Calculations on GdBrF2 (space group R-3m, No. 166) with r2SCAN+rVV10 yield a magnetisation μ_0M of 1.13 T.
Calculations on RbAgO (space group I4/mmm, No. 139) with DFT-r2SCAN yield an effective mass of electrons of 0.63 m0.
With DFT-r2SCAN, we obtain for BaNi2Sb2 (space group I4/mmm, No. 139) a magnitude of e²qQ/h at the Ni site of 1.66 MHz, a highest Ni NQR frequency of 0.828 MHz, an electric field gradient V_zz at Sb of 19.6 ×10²¹ V/m², a Sb-site field-gradient asymmetry parameter of 0.00, a magnitude of e²qQ/h at the Sb site of 258 MHz and a highest Sb NQR frequency of 77.4 MHz.
Calculations on WO(P2O7) (space group C2/m, No. 12) with r2SCAN+rVV10 shifted to the HSE06 gap yield a 589 nm index of refraction with vibration direction nearly normal to (001) of 1.84, a refractive index along the b axis at 589 nm of 1.93 and a principal refractive index at 589 nm (5° from a) of 1.95.